Mn4HgGaC2 [P-6m2, no. 187]; BEEF-vdW; E_f 0.0 eV/atom
Mg2In3GaO8 [R-3m, no. 166]; SevenNet-0 (machine-learned potential); E_f -1.9 eV/atom
HfVSi [P-62m, no. 189]; r²SCAN+rVV10 (remark: doubtful: it includes the strain energy of another functional's geometry); E_f -0.7 eV/atom
PdNi2In [I-4m2, no. 119]; RPA@r²SCAN; E_f -0.2 eV/atom
Sc3AlN4 [P21/m]; rev-vdW-DF2 (remark: doubtful: it includes the strain energy of another functional's geometry); E_f -1.9 eV/atom
Ru5Pd2Si2Ge2 [P3m1, no. 156]; PBEsol; E_f -0.2 eV/atom
TiCo5 [Cm]; MACE-MPA-0 (machine-learned potential); E_f -0.1 eV/atom
HfTiFe3Sb2 [P1, no. 1]; HSE06; E_f 0.0 eV/atom
InMoIr2 [P4/mmm, no. 123]; r²SCAN; E_f -0.2 eV/atom
MgB2GeN4 [I-42m]; RPA@r²SCAN; E_f -0.6 eV/atom
NaInSb [P1, no. 1]; PET-OMAD-S (machine-learned potential); E_f -0.3 eV/atom
LaZnGa2Al4 [P4/mmm, no. 123]; TM; E_f -0.3 eV/atom
BaIrRhO6 [P-31m, no. 162]; SOGGA; E_f -1.3 eV/atom
Cd3AlGa2Bi3Te3 [Cc, no. 9]; LDA (remark: doubtful: it includes the strain energy of another functional's geometry); E_f -0.2 eV/atom
Zr2WGe2 [P4/mbm, no. 127]; LDA+SOC; E_f -0.7 eV/atom
InGeTe3 [R-3]; TM (remark: doubtful: it includes the strain energy of another functional's geometry); E_f -0.2 eV/atom
RuCu3Al3 [R3m, no. 160]; PBEsol; E_f -0.1 eV/atom
Au4Ag2In3 [C2/m, no. 12]; PET-OMAD-S (machine-learned potential); E_f -0.1 eV/atom
Zr3TaGa2 [P-3m1, no. 164]; HSE06 (remark: doubtful: it includes the strain energy of another functional's geometry); E_f -0.4 eV/atom
SnSeTe [P-3m1, no. 164]; HSE06+D3(BJ) (remark: doubtful: it includes the strain energy of another functional's geometry); E_f -0.1 eV/atom
Sr2Au2InGa5 [C2, no. 5]; r²SCAN; E_f -0.6 eV/atom
rutile-type ZrO2 [P42/mnm]; MACE-MPA-0 (machine-learned potential); E_f -3.5 eV/atom; vs measured: ZrO2 (α, monoclinic, P21/c): formation enthalpy = -263.04 kcal/mol (single crystal, 298.15 K)
CaLaRu4Ge4 [P4/mmm]; PBEsol; E_f -0.6 eV/atom
zirconium silicon selenide [P4/nmm, no. 129]; PBEsol; E_f -1.2 eV/atom
K2SnCl4I2 [I4/mmm, no. 139]; MACE-MPA-0 (machine-learned potential); E_f -1.4 eV/atom
MgIn2ZnSn2 [Ibam, no. 72]; PET-OMat-S (machine-learned potential); E_f 0.0 eV/atom
Nb2AgO6 [P-1, no. 2]; TM (remark: doubtful: it includes the strain energy of another functional's geometry); E_f -2.1 eV/atom
C28H26Si2 [P-1, no. 2]; rVV10 (remark: doubtful: the cell isn't fully relaxed); E_f -0.1 eV/atom
NiMn2TiO6 [R3, no. 146]; HSE06; E_f -2.2 eV/atom
SnPt2MoTe8 [P2/m, no. 10]; vdW-DF3-opt2 (remark: doubtful: it includes the strain energy of another functional's geometry); E_f -0.1 eV/atom
Hf2PtS4Te2 [P3m1, no. 156]; LDA (remark: doubtful: it includes the strain energy of another functional's geometry); E_f -1.1 eV/atom
Cu3AgZn [C2/c, no. 15]; PBEsol; E_f 0.0 eV/atom